Calculated properties

Within HSE06 on r²SCAN geometries, an O atom (bonded to 3 In and 1 Zn; 3.91 Å from the defect) at an O vacancy (charge +2; the missing O was bonded to 2 In and 1 Ga; nearest metals In at 2.1 Å, In at 2.5 Å, Ga at 2.6 Å, Ga at 3.2 Å and Zn at 3.6 Å) in low-density amorphous InGaZnO4 (5.53 g/cm³) (remark: such values missed their lab check; a learned potential made the glass; includes a lasting rearrangement of the glass) is found to have a quadrupole coupling C_Q of ¹⁷O of 2.39 MHz.